Simulation summary

According to BEEF-vdW, the (100) surface of IrCs$_{2}$ClBr$_{5}$ [I4mm, no. 107] (14.7-Å-thick slab) has a work function of 6.13 eV.
According to r2SCAN+SOC, the (110) surface of Sc$_{4}$Ru$_{3}$Si (scandium ruthenium silicide) [P4/mmm, no. 123] (11.4-Å-thick slab) has a work function of 4.12 eV.
At the DFT-LDA level, the (100) surface of Co4Ni5 [I4/mmm] (7.4 Å film) shows a work function of 4.52 eV.
According to HSE, a (100) film of ZrTiAg (about 9 Å thick) has a work function of 3.35 eV.
According to HSE, the (110) surface of TaPt$_{2}$ intermetallic [Immm, no. 71] (11.4-Å-thick slab) has a work function of 4.90 eV.
According to HSEsol, the (100) surface of ZrRh2 [Pnma] (8.3 Å film) has a work function of 3.92 eV.
At the r²SCAN level, a thin (001)-oriented layer of Pd$_{4}$Au$_{5}$ intermetallic (slab thickness ca. 12 Å, Miller indices {100} in the underlying cubic lattice, Zn substitution at the outermost Au positions) shows a work function of 4.77 eV.
At the HSE level, the (110) surface of Y$_{2}$PdAg intermetallic [P4/mmm, no. 123] (14.9-Å-thick slab) shows a work function of 3.15 eV.